monoclinic Li2H4TeO6 (C2/c, no. 15)
functional: r2SCAN+D4
heat of formation: -1.42 eV/atom

orthorhombic zirconium titanium nitride ZrTi3N4 (Cmmm, no. 65)
functional: DFT-r2SCAN
heat of formation: -1.90 eV/atom